Simulation summary

[transition-state theory on optB88-vdW//r2SCAN+rVV10] clean (110) surface of tungsten, reaction Al(iBu)3 → Al(iBu)2* + iBu* (Al(iBu)3 = triisobutylaluminium) at a full inhibitor layer of butanethiol (bound by BuSH → C4H9S* + ½ H2; 6.1 per nm²), less one molecule per cell,, supercell area 1.48 nm², p_gas = 10 Pa (remark: not checked against measurements; from a constrained structure, not a true saddle; the inhibitors move aside, over an unknown barrier; the reference layer relaxed to a lower form; with estimated vibrations): common logarithm of the forward reaction rate coefficient (per second, from the adsorbed state) at 250 °C = -53.7
[transition-state theory on optB88-vdW//r2SCAN+rVV10] SiO2(101) in the α-cristobalite phase functionalized with Si-H groups at 4.9 nm⁻², reaction Si-H* + Hf(MeCp)2Me(OMe) → Si-Hf(MeCp)2(OMe)* + CH4 (Hf(MeCp)2Me(OMe) = methoxo(methyl)bis(methylcyclopentadienyl)hafnium), supercell area 1.63 nm², p_gas = 10 Pa (remark: r2SCAN+rVV10 missed its lab check on sticking probabilities; with estimated vibrations): common logarithm of the forward reaction rate coefficient (per second, from the adsorbed state) at 250 °C = -7.1
[transition-state theory on r2SCAN+rVV10] bare Ru(0001), reaction MoO2Cl2 → MoOCl2* + O* at a full inhibitor layer of butylphosphonic acid (bound by BuPO3H2 → PC4H10O3* + ½ H2; 5.7 per nm²), 1.57 nm² cell, gas at 10 Pa (remark: not checked against measurements; a higher saddle may lie on the way; an inhibitor lifts off the surface, over an unknown barrier; from a constrained structure, not a true saddle; includes a rearrangement of the surface; other bonds change too; the adsorbed precursor is ionized, so this holds only at about one per cell; the inhibitors move aside, over an unknown barrier; the reference layer relaxed to a lower form; the top may be a constrained point on the way into the layer; with estimated vibrations): common logarithm of the forward reaction rate coefficient (per second, from the adsorbed state) at 400 °C = -6.7
[transition-state theory on HSE06-D3(BJ)//r2SCAN+rVV10] hydroxylated monoclinic HfO2(-111) slab with a terminal OH density of 2.3 nm⁻² and a bridging OH density of 2.3 nm⁻², reaction [C6H6N]* + Ru(EtCp)2 → EtCp* + [C6H6N]Ru(EtCp) (Ru(EtCp)2 = bis(ethylcyclopentadienyl)ruthenium) at a full inhibitor layer of aniline (bound by aniline + OH* → C6H6N* + H2O; 4.6 per nm²), less one molecule per cell,, supercell area 1.31 nm², p_gas = 10 Pa (remark: not checked against measurements; from a constrained structure, not a true saddle; with estimated vibrations): common logarithm of the forward reaction rate coefficient (per second, from the adsorbed state) at 250 °C = -48.9
[transition-state theory on rev-vdW-DF2//r2SCAN+rVV10] clean (111) surface of copper, reaction [C2H3O2]* + MoO2Cl2 → Cl* + [C2H3O2]MoO2Cl* at a full inhibitor layer of acetic acid (bound by AcOH → C2H3O2* + ½ H2; 6.7 per nm²), supercell area 1.48 nm², p_gas = 10 Pa (remark: not checked against measurements; from a constrained structure, not a true saddle; the top may be a constrained point on the way into the layer; with estimated vibrations): common logarithm of the forward reaction rate coefficient (per second, from the adsorbed state) at 400 °C = 7.3
[transition-state theory on ωB97M-V//r2SCAN+rVV10] adsorbate-free amorphous Al2O3, reaction Ru(tmm)(CO)3 → Ru(tmm)(CO)2* + CO (Ru(tmm)(CO)3 = tricarbonyl(trimethylenemethane)ruthenium) at a full inhibitor layer of aniline (bound by aniline → C6H6N* + H*; 2.7 per nm²), supercell area 1.11 nm², p_gas = 10 Pa (remark: not checked against measurements; an unconfirmed saddle; one patch of a glass that a learned potential made; with estimated vibrations): common logarithm of the forward reaction rate coefficient (per second, from the adsorbed state) at 250 °C = -9.6
[transition-state theory on optB88-vdW//r2SCAN+rVV10] bare TiN(100), reaction [C7H5O2]* + Ru(tmm)(CO)3 → [C7H5O2]Ru(tmm)(CO)2* + CO (Ru(tmm)(CO)3 = tricarbonyl(trimethylenemethane)ruthenium) at a full inhibitor layer of benzoic acid (bound by PhCOOH → C7H5O2* + ½ H2; 5.6 per nm²), 1.78 nm² cell, gas at 10 Pa (remark: not checked against measurements; a structure isn't fully relaxed; from a constrained structure, not a true saddle; its electronic state is in doubt; other bonds change too; with estimated vibrations): common logarithm of the forward reaction rate coefficient (per second, from the adsorbed state) at 250 °C = -142.7
[transition-state theory on rev-vdW-DF2//r2SCAN+rVV10] amorphous MoO3 with 4.1 OH per nm² (a model of molybdenum's native oxide), carrying the product of Mo(cht)(CO)3 → Mo(cht)(CO)2* + CO, reaction Mo(cht)(CO)2* + H2 → MoH(cht)(CO)2* + H* (with that H on an atom that held the fragment), supercell area 1.46 nm², p_gas = 10 Pa (remark: not checked against measurements; a higher saddle may lie on the way; a lower path may exist; a spin crossing wasn't calculated; one patch of a glass that a learned potential made; the adsorbed and transition states count from slightly different forms of the surface; the precursor's own reaction is doubtful; the reference surface relaxed to a lower form; the surface rearranged as it relaxed; with estimated vibrations): common logarithm of the forward reaction rate coefficient (per second, from the adsorbed state) at 250 °C = -7.4
[transition-state theory on rev-vdW-DF2//r2SCAN+rVV10] disordered RuO2 layer on Ru(0001), with 3.8 OH per nm² (a model of ruthenium's native oxide), reaction O-H* + Ru(EtCp)2 → O-Ru(EtCp)* + EtCpH (Ru(EtCp)2 = bis(ethylcyclopentadienyl)ruthenium) at a full inhibitor layer of butylphosphonic acid (bound by BuPO3H2 + OH* → PC4H10O3* + H2O; 3.8 per nm²), less one molecule per cell,, 1.57 nm² cell, gas at 10 Pa (remark: not checked against measurements; from a constrained structure, not a true saddle; its electronic state is in doubt; one patch of a glass that a learned potential made; the reference layer relaxed to a lower form; with estimated vibrations): common logarithm of the forward reaction rate coefficient (per second, from the adsorbed state) at 250 °C = -38.8
[transition-state theory on optB88-vdW//r2SCAN+rVV10] wurtzite CoO(0001) with 5.7 bridging OH per nm² (a model of cobalt's native oxide), reaction Ru(tmm)(CO)3 → Ru(tmm)(CO)2* + CO (Ru(tmm)(CO)3 = tricarbonyl(trimethylenemethane)ruthenium) at a full inhibitor layer of aniline (bound by aniline + OH* → C6H6N* + H2O; 3.6 per nm²), less one molecule per cell,, 1.40 nm² cell, gas at 10 Pa (remark: not checked against measurements; from a constrained structure, not a true saddle; this method nearly closes the oxide's gap; with estimated vibrations): common logarithm of the forward reaction rate coefficient (per second, from the adsorbed state) at 250 °C = 3.0
[transition-state theory on optB88-vdW//r2SCAN+rVV10] clean (110) surface of molybdenum, reaction MoF6 → MoF5* + F* at a full inhibitor layer of butylphosphonic acid (bound by BuPO3H2 → PC4H10O3* + ½ H2; 5.9 per nm²), supercell area 1.54 nm², p_gas = 10 Pa (remark: not checked against measurements; a structure isn't fully relaxed; each molecule is taken to wait as the bound ion; from a constrained structure, not a true saddle; its electronic state is in doubt; the adsorbed precursor is ionized, so this holds only at about one per cell; the inhibitors move aside, over an unknown barrier; with estimated vibrations): common logarithm of the forward reaction rate coefficient (per second, from the adsorbed state) at 400 °C = -35.8
[transition-state theory on rev-vdW-DF2//r2SCAN+rVV10] clean (111) surface of rhodium, reaction Ru(EtCp)2 → Ru(EtCp)* + EtCp* (Ru(EtCp)2 = bis(ethylcyclopentadienyl)ruthenium) at a full inhibitor layer of (dimethylamino)trimethylsilane (bound by SiMe3(NMe2) → SiC5H14N* + ½ H2; 2.0 per nm²), less one molecule per cell,, supercell area 0.99 nm², p_gas = 10 Pa (remark: not checked against measurements; crowded by its periodic images; from a constrained structure, not a true saddle; its electronic state is in doubt; r2SCAN+rVV10's magnetism here may be an artefact; with estimated vibrations): common logarithm of the forward reaction rate coefficient (per second, from the adsorbed state) at 250 °C = 3.0
[transition-state theory on rev-vdW-DF2//r2SCAN+rVV10] a-InGaZnO4 with a surface OH coverage of 6.9 per nm², reaction O-H* + Hf(MeCp)2Me(OMe) → O-Hf(MeCp)2(OMe)* + CH4 (Hf(MeCp)2Me(OMe) = methoxo(methyl)bis(methylcyclopentadienyl)hafnium), supercell area 1.16 nm², p_gas = 10 Pa (remark: this method missed its lab check on sticking probabilities; one patch of a glass that a learned potential made; the slab has a lower form): common logarithm of the forward reaction rate coefficient (per second, from the adsorbed state) at 250 °C = 8.3